Computed values

harmonic transition-state theory on RPBE//rev-vdW-DF2 gives the elementary step Ir(CH2CHCH2)3* → Ir(CH2CHCH2)2(CH2CHCH)* + H* on CO-covered Ir(211) with 7.7 preadsorbed CO per nm² (surface cell area 1.82 nm²) (remark: any barrier to entering the layer is left out; may be too fast, as any rise to the separated fragments isn't counted) a log10 γ (reaction probability per gas-phase collision with the surface, no blocking by the layer, 300 °C) of -27.6.